compound, space group, case, functional, remark, result
SnGe3, I-42d, "neutral Ge vacancy defect (VGe) (next to 2 Ge and 2 Sn), 32 atoms per supercell", DFT-PBEsol, -, electronic density of states near the Fermi level (within about 0.4 eV) 0.230 states/eV per atom
Si6CGe5, Pm, "Sn substituting for Ge (site 2 of 5), 1 in 20", DFT-HSE06, -, electronic density of states near the Fermi level (within about 0.4 eV) 0.038 states/eV per atom
Sr2Pd4InAs3, C222, -, r2SCAN+rVV10, -, electronic density of states near the Fermi level (within about 0.4 eV) 0.513 states/eV per atom
TiAl7, P2/m, "neutral Al-on-Ti antisite, 32-atom cell", DFT-r2SCAN, -, electronic density of states near the Fermi level (within about 0.4 eV) 0.425 states/eV per atom
VCrB2, Amm2, "neutral B vacancy defect (Va(B)) (site 2 of 2), 28 atoms per supercell", rMS-RPBEl, -, electronic density of states near the Fermi level (within about 0.4 eV) 0.453 states/eV per atom
BaPd4BiP2, P4/mmm, "Pb atom occupying a Bi lattice site (PbBi), 1 of 4 replaced", DFT-PBEsol, -, electronic density of states near the Fermi level (within about 0.4 eV) 0.644 states/eV per atom
TiMn2, Fd-3m, "Mg substituting for Mn, 1 in 16", r2SCAN+rVV10, doubtful, electronic density of states near the Fermi level (within about 0.4 eV) 0.742 states/eV per atom; electron spin polarization in an energy window around E_F -0.84 %; total spin moment m_s of the cell 17.91 μ_B; maximum local spin moment 3.057 μ_B
TaTi2W4Cr, C2/m, -, DFT-HSE06, -, electronic density of states near the Fermi level (within about 0.4 eV) 0.831 states/eV per atom
ScCuIn, P31m, -, DFT-r2SCAN, -, electronic density of states near the Fermi level (within about 0.4 eV) 0.434 states/eV per atom
LuSc3Nb4Si4, I4mm, -, r2SCAN-L, -, electronic density of states near the Fermi level (within about 0.4 eV) 0.755 states/eV per atom
TiCo4Cu, F-43m, -, r2SCAN+rVV10, doubtful, electronic density of states near the Fermi level (within about 0.4 eV) 0.899 states/eV per atom; electron spin polarization in an energy window around E_F -52.78 %; maximum local spin moment 1.747 μ_B
L12 AuCu3, Pm-3m, "Zn substituting for Au, 1 in 8", DFT-HSE06, -, electronic density of states near the Fermi level (within about 0.4 eV) 0.239 states/eV per atom
YRhAuAg, Pmmm, -, DFT-r2SCAN, doubtful, electronic density of states near the Fermi level (within about 0.4 eV) 0.208 states/eV per atom
Y5Ni2Te, Fmmm, "Se atom occupying a Te lattice site (SeTe), 1 of 4 replaced", DFT-PBEsol, -, electronic density of states near the Fermi level (within about 0.4 eV) 1.000 states/eV per atom
Ir2Ni4In2C, P4/mmm, "neutral C vacancy defect (VC), 36 atoms per supercell", DFT-r2SCAN, "doubtful: the average over energy may be far from the value at the Fermi level itself, and can even change the other way", electronic density of states near the Fermi level (within about 0.4 eV) 0.710 states/eV per atom
LaScTiIr2, I-4m2, "Hf atom occupying a Sc lattice site (HfSc), 1 of 5 replaced", mTASK, "doubtful: the average over energy may be far from the value at the Fermi level itself, and can even change the other way", electronic density of states near the Fermi level (within about 0.4 eV) 0.812 states/eV per atom
Nb8Al, Fmmm, -, DFT-r2SCAN, -, electronic density of states near the Fermi level (within about 0.4 eV) 1.016 states/eV per atom
VCr3Al5, Imm2, -, DFT-PBEsol, "doubtful: the cells may differ in a second way, such as a distortion that only some of them made, so their differences needn't come from the stated change", electronic density of states near the Fermi level (within about 0.4 eV) 0.757 states/eV per atom; Voigt–Reuss–Hill shear modulus 72.05 GPa; isotropic Young's modulus in the Voigt–Reuss–Hill (VRH) scheme 182.8 GPa
MnNi6Zn, P-6m2, -, DFT-HSE06, -, electronic density of states near the Fermi level (within about 0.4 eV) 0.330 states/eV per atom; electron spin polarization in an energy window around E_F -35.73 %; maximum local spin moment 3.881 μ_B
FeIrMnAl, F-43m, -, DFT-HSE06, -, electronic density of states near the Fermi level (within about 0.4 eV) 0.514 states/eV per atom; electron spin polarization in an energy window around E_F -37.37 %; maximum local spin moment 4.143 μ_B
Si7C3, I-4m2, "neutral Si vacancy defect (VSi) (site 2 of 4), 50 atoms per supercell", DFT-PBEsol, -, electronic density of states near the Fermi level (within about 0.4 eV) 0.123 states/eV per atom
Zr3AlN, Cmcm, "Ti substituting for Zr (14-fold site), 1 in 18", DFT-r2SCAN, -, electronic density of states near the Fermi level (within about 0.4 eV) 0.566 states/eV per atom
Pd7In3, C2/m, -, DFT-HSE06, -, electronic density of states near the Fermi level (within about 0.4 eV) 0.231 states/eV per atom
Sr2Au5Al5, Pmmm, "Ga atom occupying an Al lattice site (GaAl) (next to 3 Al and 5 Au), 1 of 10 replaced", r2SCAN-L, -, electronic density of states near the Fermi level (within about 0.4 eV) 0.372 states/eV per atom
Sc2Pd5Al, Pbam, "Pt substituting for Pd (next to 2 Al, 7 Pd and 4 Sc), 1 in 20", TM, -, electronic density of states near the Fermi level (within about 0.4 eV) 0.519 states/eV per atom
Cu2In, Cmcm, "neutral Cu-on-In antisite (CuIn), 36 atoms per supercell", DFT-HSE06, -, electronic density of states near the Fermi level (within about 0.4 eV) 0.228 states/eV per atom
MnCuZn6, P4/mmm, "neutral Cu vacancy defect (VCu), 32 atoms per supercell", DFT-PBEsol, -, electronic density of states near the Fermi level (within about 0.4 eV) 0.385 states/eV per atom; electron spin polarization in an energy window around E_F -25.51 %; total spin moment m_s of the cell 11.96 μ_B; maximum local spin moment 3.031 μ_B
TiTaNi2Si2, Amm2, "neutral Si vacancy defect (VSi) (10-fold site), 24 atoms per supercell", optB86b-vdW, -, electronic density of states near the Fermi level (within about 0.4 eV) 0.681 states/eV per atom
Sc2NiGa, P4/mmm, "neutral Ga vacancy defect (VGa), 32 atoms per supercell", DFT-r2SCAN, -, electronic density of states near the Fermi level (within about 0.4 eV) 0.610 states/eV per atom
CuFeSe2, P-42m, -, DFT-PBEsol, -, electronic density of states near the Fermi level (within about 0.4 eV) 0.413 states/eV per atom; maximum local spin moment 2.855 μ_B
Zr6AlC4, P2_1/m, -, DFT-r2SCAN, -, electronic density of states near the Fermi level (within about 0.4 eV) 0.339 states/eV per atom
SnTe2, P-3m1, -, DFT-PBEsol, -, electronic density of states near the Fermi level (within about 0.4 eV) 0.574 states/eV per atom